compound & symmetry & case & theory & remark & result \\
\hline
Cu16Mg7TiSn8Te32 & I-42m & - & r2SCAN+rVV10 & the magnetic order is undecided & maximum on-site magnetic moment 1.41 μ_B; volume magnetization μ0M 0.01 T; ferromagnetic stabilization energy relative to the lowest competing magnetic order -1 meV per magnetic atom \\
LiPbI₃ (lithium lead iodide) & P2₁/m & - & r2SCAN meta-GGA & - & total magnetic moment per atom 0.00 Bohr magnetons per atom \\
ScTiNi2Sn2 & R3m & - & r2SCAN meta-GGA & - & formation enthalpy -0.61 eV per atom \\
(311) fluorite-type NiSi₂ surface & - & spin polarisation off & r2SCAN meta-GGA & - & γ_surf 1.39 J/m^2 \\
Y4ThPd15 & P4/mmm & (115) surface & r2SCAN meta-GGA & - & γ_surf 1.50 J/m^2 \\
Ba₃LaO₄ (barium lanthanum oxide) & C2/m & - & r2SCAN meta-GGA & - & D_calc 6.31 g/cm3; E_hull (compound itself excluded from the hull) 26 meV/atom; DOS(EF) 0.22 per eV per atom \\
La2PdGe & P21/m & (20-1) surface & r2SCAN meta-GGA & - & γ_surf 0.88 J/m^2 \\
Ag16InAl7B8O32 & I-4 & - & HSE06 hybrid DFT & - & formation enthalpy -1.68 eV per atom \\